monoclinic ScAgF4 (010) surface (P21/c, monoclinic), 10.3 Å film
functional: HISS
remark: doubtful: it includes the strain energy of another functional's geometry
specific surface energy: 0.53 J/m2

tetragonal Ta3Nb4CN6 (I4mm, tetragonal)
functional: r²SCAN
lattice parameter a: 3.097 angstrom
unit cell dimension c: 31.52 angstrom

tetragonal NbPt6Sn (P4/mmm, tetragonal), neutral platinum-on-niobium antisite defect (PtNb), 32-atom cell
functional: HSE
DOS within ~0.4 eV of EF: 0.360 states/eV per atom

tetragonal ordered Zr0.5Ti1.5NbSb (I4mm, tetragonal)
functional: RPA@r2SCAN
ΔEf: -0.39 eV per atom

tetragonal ordered In0.4Ga0.6Sb (100) surface (I-4m2, tetragonal), 4.4 Å film
functional: HSE
average nearest-neighbour interatomic distance: 2.669 angstrom
separation of the film's two opposite outermost atomic planes: 3.266 angstrom
shortest interatomic distance d_min: 2.608 angstrom

tetragonal Pt8Sn (I4/mmm, tetragonal)
functional: GGA-PBEsol
remark: without LO-TO splitting
highest-frequency Γ mode without LO–TO splitting: 179 cm⁻¹

orthorhombic ordered In0.75Al0.125Ga0.125Sb (Amm2, orthorhombic)
functional: HSE
remark: doubtful: it includes the strain energy of another functional's geometry
In3GaSb4–In3AlSb4 mixing energy (I-42m endmembers as reference): -0.006 meV atom⁻¹

tetragonal SrGeN2 (I-42d, tetragonal)
functional: HSE
mean atomic volume: 14.3 A^3/atom

beta-diniobium carbide, chromium dopant on a niobium site (CrNb), 1 in 18
functional: LDA
remark: doubtful: it includes the strain energy of another functional's geometry
substitutional energy: 1.14 eV

orthorhombic Mg5Pt6Ni (Immm, orthorhombic)
functional: r²SCAN
DOS within ~0.4 eV of EF: 0.458 states/eV per atom

tetragonal Mn3CoFe6Ni6 (I4mm, tetragonal)
functional: GGA-PBEsol
DOS within ~0.4 eV of EF: 1.248 states/eV per atom
spin polarisation of the electronic states near the Fermi level: 8.41 %
maximum spin magnetic moment on a single atom: 2.929 Bohr magnetons

Ti5In11 (P4mm)
functional: LDA
DOS within ~0.4 eV of EF: 0.599 states/eV per atom

triclinic Pb3SnSSe3 (P1, triclinic), neutral lead vacancy (VPb) (site 3 of 3), 32-atom cell, from the pure elements
functional: r2SCAN+rVV10+SOC
remark: doubtful: it includes the strain energy of another functional's geometry
defect formation energy: 1.67 eV

Ag5Al2 (R-3m), (0001) surface, 15.8 Å film
functional: optB88-vdW
DOS within ~0.2 eV of EF: 0.288 states/eV per atom

monoclinic Y4Ru4Ga (C2/m, monoclinic)
functional: optB88-vdW
remark: doubtful: it includes the strain energy of another functional's geometry
ΔEf: -0.43 eV per atom

BaPdSi3 (I4mm), Bi substituting for Si (5-fold site), 1 in 15
functional: PET-OMat-S (machine-learned potential)
substitutional energy: 0.36 eV